Computed values

When a (10-10)-oriented FeCo8Ni3 surface in No. 162 (7.4 Å film) is calculated with r2SCAN, the work function is 4.41 eV.
When Zr2O2TeS in Imma is calculated with rev-vdW-DF2, the electron effective mass is 0.41 m_e.
When a neutral Se interstitial in Cd5HgS4Se2 in P3m1 (36-atom cell, from the pure elements) is calculated with r2SCAN+D4, the formation energy is 1.38 eV.
We ran HSEsol on TaWSi in No. 62 and found that its density of states within about 0.4 eV of the Fermi level is 0.489 states/eV per atom.
When a neutral vacancy on the N sublattice (V_N) in SrCaNI in No. 187 (32-atom cell, from the pure elements) is calculated with MACE-MPA-0 (machine-learned potential), the formation energy is 3.19 eV.
When a neutral N-on-C antisite defect (N_C) in Ti6CN in No. 163 (48-atom cell) is calculated with r2SCAN, the mean outward shift of the defect site's first shell of neighbours is -0.028 Å and the largest shift of a host atom is 0.034 Å.
We ran HSE06 on a N-for-S substitution (N_S) in Sc2GeS in No. 166 (1 in 7) and found that its density of states within about 0.4 eV of the Fermi level is 0.283 states/eV per atom.
When BaZrPd2Sb2 in No. 164 is calculated with r2SCAN, the volume is 24.9 Å³/atom.
When Zr4NiPtGe2Si2 in No. 8 is calculated with LDA (remark: doubtful: it includes the strain energy of another functional's geometry), the energy of mixing from Zr2NiGeSi and Zr2PtGeSi in the C2/m structure is 6.821 meV/atom.
We ran MACE-MPA-0+D3(BJ) (machine-learned potential) on an As-for-Se substitution (As_Se) in ordered HgS0.5Se0.5 in No. 122 (1 in 10) and found that its substitution energy is 0.98 eV.
When a neutral Ge-on-Al antisite defect (Ge_Al) in BaAgAlGe2 in No. 119 (25-atom cell, from the pure elements) is calculated with r2SCAN, the formation energy is 0.56 eV.
When the (10-10) surface of Y3IrNi2Al3 in P-62m (18.1 Å film) is calculated with PBEsol, the surface energy is 1.62 J/m2.
We ran HSE06 on a neutral vacancy on the Zn sublattice (V_Zn) (site 3 of 3) in HfFe6Zn6 in No. 12 (26-atom cell) and found that its density of states within about 0.4 eV of the Fermi level is 0.400 states/eV per atom, its spin polarisation near the Fermi level is -16.56 %, its net spin moment of the cell is 31.1 μB and its largest spin moment on one atom is 3.091 μB.
When a Br-for-S substitution (Br_S) (site 3 of 3) in Mg2Pb2S3Se in No. 6 (1 in 12) is calculated with HSE06 (remark: doubtful: it includes the strain energy of another functional's geometry), the substitution energy is 1.09 eV.
When NiCl2 in No. 186 is calculated with LDA, the magnetic moment is 0.67 μB/atom.
We ran AM05 on HfZr3CN3 in No. 99 and found that its density of states within about 0.4 eV of the Fermi level is 0.296 states/eV per atom.
We ran PBEsol on Pb substituting for Sn in Ni2AuSn in I4/mmm (1 in 8) and found that its density of states within about 0.4 eV of the Fermi level is 0.573 states/eV per atom.
When GdPd2In in No. 225 is calculated with PBEsol, the formation energy is -0.79 eV/atom.
When BaIrPtO6 in No. 149 is calculated with r2SCAN, the magnetic moment is 0.33 μB/atom.
We ran HSE06 on K2MoO3S in No. 12 and found that its lattice constant a is 13.04 Å, its lattice constant b is 6.209 Å and its lattice constant c is 7.757 Å.
We ran PBEsol on a neutral Hf-on-Mg antisite defect (Hf_Mg) (site 2 of 2) in Mg3HfZr12 in No. 123 (32-atom cell) and found that its density of states within about 0.4 eV of the Fermi level is 1.171 states/eV per atom.
We ran r2SCAN+SOC on a neutral vacancy on the Nb sublattice (V_Nb) (site 3 of 5) in TiNb14Al in No. 123 (32-atom cell) and found that its density of states within about 0.4 eV of the Fermi level is 1.174 states/eV per atom.
We ran SevenNet-l3i5 (machine-learned potential) on an As-for-Pd substitution (As_Pd) in TaPd2 in No. 71 (1 in 18) and found that its substitution energy is 0.23 eV.
We ran vdW-DF3-opt2 on Pd2Ge in No. 157 and found that its density of states within about 0.4 eV of the Fermi level is 0.241 states/eV per atom.